Calculated properties

r2SCAN meta-GGA gives CW in P-6m2, No. 187 (WC-type, (0001)[1-100] shear under constant 2 GPa hydrostatic tension, other stress components relaxed, stress and strain relative to the hydrostatic state) a strain normal to the shear plane at 15.5% shear strain of 0.8 %, a strain normal to the shear plane at 17.5% shear strain of 1.0 % and a strain normal to the shear plane at 21% shear strain of 1.2 %.
r²SCAN+rVV10 predicts that polar orthorhombic Hf0.5Zr0.5O2 (space group Pca2_1) with 12.5% of the cations replaced by Sc and 6.25% by Mo (stress-free, single Hf13Zr13Sc4Mo2O64 special quasirandom structure, collective polarization reversal through the nonpolar tetragonal intermediate) (remark: this method missed its lab check; real films switch at far lower fields) has an ideal coercive field from the steepest point of the switching energy profile, forward of 10.5 MV/cm and an intrinsic coercive field from max. dE/dP along the path, backward switching of 8.5 MV/cm.
RPBE-D3(0) on r²SCAN+rVV10 geometries predicts that one H2 molecule on free-standing monolayer 1H-MoS2 with a vacancy of one Mo and three of its S neighbours (cut from the upper face) (remark: r2SCAN+rVV10 missed its lab check on the few such cases measured; the defect has reconstructed, with an atom moved to another site) has an adsorption energy in the physisorption well on the upper side, negative if bound of -0.081 eV.
HSE06 hybrid DFT predicts that the Pd interstitial in 1T-HfS2 (remark: a lower state may be missing; less sure for a partly filled d or f shell; a charge may not be stable; this method missed its lab check) has a (2+/+) charge transition level above the VBM of 0.60 eV, a (2+/+) charge transition level below the CBM of 1.26 eV, a (+/0) charge transition level above the VBM of 0.76 eV and a donor ionization energy (+/0) of 1.10 eV.
HSE06 on r²SCAN geometries predicts that an O atom (bonded to 1 In and 2 Ga at 1.86 to 2.13 Å) in amorphous In-Ga-Zn-O (In:Ga:Zn = 1:4:1) (pristine structure from quench run 8) (remark: such values missed their lab check; a learned potential made the glass) has a C_Q(¹⁷O) of 5.96 MHz.
G0W0@ωB97X-D3(BJ)//ωB97X-D3(BJ) gives gaseous MoCpH (name: (cyclopentadienyl)hydridomolybdenum) (remark: not checked against measurements; a ground state's spin is unsure) a binding energy of occupied level 13, counted from the highest, with levels of like energy grouped of 18.4 eV, a binding energy of occupied level 14, counted from the highest, with levels of like energy grouped of 22.9 eV and a binding energy of occupied level 15, counted from the highest, with levels of like energy grouped of 27.2 eV.
HSE06 ΔSCF gives an O atom (bonded to 3 Al at 1.75 to 1.96 Å; 4.3 Å from the defect's centre; 4.7 Å into the amorphous Al2O3 from the interface) at an O vacancy (charge +2; 3.0 Å into the amorphous Al2O3 from the interface) in a stack of amorphous ZrO2/amorphous Al2O3 heterostructure (remark: atoms' shifts narrowly missed their lab check; one small model of the interface; includes a wider rearrangement of the stack; includes this model's interface dipole) an O 1s core-electron binding energy shift (ΔCEBE), zeroed at the interior average of the amorphous ZrO2 film without the defect of 1.35 eV.
RPBE//r²SCAN+rVV10 gives the reaction Mg* + 2 F* + CH3CN(g) → Mg vacancy + MgF2(CH3CN)(g) at a top Mg atom (originally bonded to 5 F) on (110) MgF2 surface (in-plane supercell area: 1.58 nm2) (remark: not checked against measurements) a total reaction energy per atom removed of 3.50 eV.
r²SCAN+rVV10 gives the removal of one surface atom as AuF(g) on F-covered Au(111) at a coverage of 10.3 F atoms/nm², starting from the clean surface (in-plane supercell area: 0.87 nm2) (remark: not checked against measurements; a rebuilt layer, which a real surface needn't reach; an upper bound) a removal energy at the easiest site found, with any ligands taken from the surface of 3.20 eV.
PBEsol ΔSCF on r²SCAN+rVV10 geometries gives a surface Ga atom (bonded to 3 As, and to O of the adsorbate; 0.5 Å below the adsorbate-free surface's top heavy atom) beside intact adsorbed iPrOH on pristine GaAs(110) (adsorbed at an areal density of 0.74/nm²) (remark: its lab check passed, but had no case like this; its calibration, in a metal, may not carry over) an E_B(Ga 2p3/2) (adsorbate-free surface E_vac = 0, calibrated to one experimental line) of 1121.81 eV.
DFT (PBEsol) gives Zn0.67Mg0.33O (wurtzite), Ge content 4.17% of cation sites, compensating cation vacancies 4.17% of cation sites (zero stress, one Zn28Mg16Ge2O48 special quasirandom structure (SQS), single-domain) (remark: not checked against measurements) an elastic stiffness C11 of 175 GPa, an elastic stiffness C12 of 100 GPa, an elastic stiffness C13 of 84 GPa, an elastic stiffness C33 of 149 GPa and an elastic stiffness C44 of 39 GPa.
rev-vdW-DF2 predicts that the band of the antisymmetric N-H stretch of hydrogen-bonded NH2 bonded to Hf and Si (mixed with the N-H stretch of weakly hydrogen-bonded NH2 bonded to Hf and Si; one mode per cell) at the reacting site after the step N-H* + HfI4 → N-HfI3* + HI on β-Si3N4(0001) covered with NH2 (6.0 nm⁻²) and NH (6.0 nm⁻²) (slab model with a cell area of 1.5 nm²) (remark: not checked against measurements; the product may have lower forms) has an IR intensity per cell with the field normal to the surface of 29 km/mol.
ωB97X-D3(BJ) predicts that the transition state of the gas-phase oxidative addition RhCl(CO) + Cl2 → RhCl3(CO) (singlet path) (remark: spin-contaminated) has a magnitude of the imaginary vibrational frequency of 23 cm⁻¹, a Hirshfeld group charge Q of the atoms originating from the first reactant of 0.30 e and an absolute net spin population of the first-reactant fragment of 0.88.
RPBE//rev-vdW-DF2 predicts that loss of CH3 from adsorbed AlH(CH3)2, giving AlH(CH3)* and CH3*, on Al-terminated Al3Ta(110) already carrying 3.6 N(CH3)2 per nm² (periodic surface cell of 1.4 square nanometres) (remark: an adsorbed state may be short-lived; the layer rearranges into a higher form than its reference, and a lower one may exist; only an estimate, as no saddle converged) has a reverse reaction barrier with respect to separately adsorbed products of 0.85 eV.
r2SCAN meta-GGA gives As on Ga's site at the Ga core of the perfect 60° dislocation in GaP in F-43m (Burgers vector 1/2⟨110⟩, line along ⟨110⟩, glide plane (111), core structure: glide set, with a 5/7 ring and a single period, one defect per 15.4 Å of line) (remark: not checked against measurements) an ε(+2/+1) − E_VBM in the bulk of 0.43 eV and an ε(+1/0) − E_VBM in the bulk of 0.87 eV.
ωB97M-V//r²SCAN+rVV10 predicts that the ligand transfer F* + AlCl2(CH3) → Cl* + AlFCl(CH3), which hands Cl to a top In atom (originally bonded to 6 F) on (01-12) InF3 surface (in-plane supercell area: 1.17 nm2) (remark: not checked against measurements; the path is probably at a poor site) has an energy of reaction between the separated reactants and the separated products of -0.57 eV, a reaction energy from the separated reactants to the adsorbed products, before desorption of -2.00 eV and an E_des of the gaseous product of 1.43 eV.
DD-PBE0 on HSE06 geometries predicts that Pd on Zr's site in monoclinic ZrO2 in P21/c (charge +1, spin 1/2, about C1 symmetry, nucleus: O with 1 Pd at 2.00 Å and 2 Zr at 2.36 to 2.39 Å, with the most spin) (remark: a lower, rearranged state exists) has an isotropic ¹⁷O hyperfine constant A_iso of -51.4 MHz, an A_dip(¹⁷O) (A∥ = A_iso + 2A_dip) of -124 MHz, a C_Q(¹⁷O) of -12.1 MHz and a site spin magnetisation (Voronoi-cell integration) of 0.851 electrons.
r2SCAN meta-GGA predicts that an O atom (bonded to 3 Ga; 3.56 Å from the defect) at interstitial H (charge -1; as H on metal; nearest metals In at 1.9 Å, In at 2.0 Å, Ga at 3.2 Å, Ga at 3.2 Å and In at 3.5 Å) in amorphous indium-gallium oxide (1:2 In:Ga) (remark: such values missed their lab check; a learned potential made the glass; usually not the lowest form at this charge; includes a lasting rearrangement of the glass) has a C_Q(¹⁷O) of 4.95 MHz and a quadrupolar asymmetry parameter η_Q of 0.89.
r²SCAN + T-matrix and Boltzmann transport predicts that Ge on Zn's site in zinc-blende ZnSe in F-43m (neutral, 1e20 defects/cm³) (remark: this method missed its lab check) has an average inverse relaxation time for phonon-defect scattering at 0.5 THz (force-constant change ΔK only) of 0.91 ns⁻¹, an average inverse relaxation time for phonon-defect scattering at 1 THz (force-constant change ΔK only) of 100 ns⁻¹, an average inverse relaxation time for phonon-defect scattering at 1.5 THz (force-constant change ΔK only) of 77 ns⁻¹, an average inverse relaxation time for phonon-defect scattering at 2 THz (force-constant change ΔK only) of 47 ns⁻¹ and an average inverse relaxation time for phonon-defect scattering at 3 THz (force-constant change ΔK only) of 26 ns⁻¹.
r2SCAN meta-GGA gives a Mn-on-Al substitution in zinc blende AlAs in F-43m, No. 216 (ground-state structure at each charge state q) (remark: not checked against measurements) a lowest eigenvalue of the elastic dipole tensor in charge state 0 (positive for lattice expansion) of -2.3 eV, an intermediate eigenvalue of the elastic dipole tensor in charge state 0 (positive for lattice expansion) of 2.5 eV and a P_1 in the 0 charge state (elastic dipole principal values ordered P_1 ≥ P_2 ≥ P_3, positive for dilatation of the crystal) of 2.5 eV.
optB86b-vdW gives a bilayer of BiTeI (Te-Bi-I from the bottom) in AbC AcB stacking (site letters run upward through the stack, cations lowercase and anions uppercase) (remark: not checked against measurements; sensitive to the choice of valence shells) an interlayer distance between facing atomic planes of 3.226 Å.
r2SCAN meta-GGA gives interstitial H near the interface of Al2O3 on In0.5Ga0.5As(110) (0.1 Å into the amorphous Al2O3 from interface 2, the lower (110) face of In0.5Ga0.5As against Al2O3, bonded to 1 As at charge +1, bonded to 1 As at charge -1, Fermi level at the VBM of In0.5Ga0.5As, against H2 molecules) (remark: one site in one model; not converged with the cell's size; not checked against measurements) a formation energy for a defect charge of -1 of 0.21 eV.
rev-vdW-DF2 gives the band of the up-and-down vibration of H bonded to three Rh (one mode per cell) at the reacting site after the step H2O → OH* + H* (H2O dissociates at a bond to H) on bare Rh(111) (1.0 nm² cell) (remark: not checked against measurements; the product may have lower forms) an IR intensity per cell with the field normal to the surface of 0.2 km/mol.
HSE06-D3(BJ)//r²SCAN+rVV10 predicts that the reaction YH3* → Y vacancy + YH3(g) at a top Y atom (originally bonded to 3 O and 3 F) on fluorinated bixbyite Y2O3(111), with 3.1 F per nm² (1.94 nm² cell) (remark: not checked against measurements) has a desorption energy (E_des) of the etch product of 8.78 eV.